| formula | space group | case | method | remark | result |
|---|---|---|---|---|---|
| ZnInGaO4 (indium gallium zinc oxide) | R3m | point defect B_In, direction-averaged, ordered structural model, 1×10²⁰ neutral defects per cm³, boron displaced from the lattice site on relaxation, like an interstitial with an adjacent vacancy | r²SCAN + T-matrix and Boltzmann transport | this method missed its lab check; the real, disordered material conducts heat much less well | phonon thermal conductivity at room temperature with mean free paths limited to 20 nm by boundary scattering 4.50 W/(m·K); phonon thermal conductivity at room temperature with mean free paths limited to 100 nm by boundary scattering 7.19 W/(m·K); phonon thermal conductivity at room temperature with mean free paths limited to 1000 nm by boundary scattering 11.7 W/(m·K) |
| α-cristobalite SiO2(101) with 4.9 single silanols per nm² | - | band of the O-H stretch of hydrogen-bonded OH bonded to Si (2 modes per cell) at the reacting site before the step Hf-O-H* + HfCl4 → Hf-O-HfCl3* + HCl (earlier: HfCl4 binds at O-H and loses Cl as HCl, then H2O replaces the grafted group's Cl with OH, releasing HCl (three times)), 1.6 nm² cell | PBEsol | - | ⟨d⟩ of the stretching bonds 1.004 Å |
| polar orthorhombic HfO2 (space group Pca2₁) | - | film orientation (001), biaxial strain ε = -1% | PBEsol | not checked against measurements | unit-cell edge length a 5.176 Å; lattice parameter b 4.968 Å; unit-cell dimension along the c axis 5.075 Å |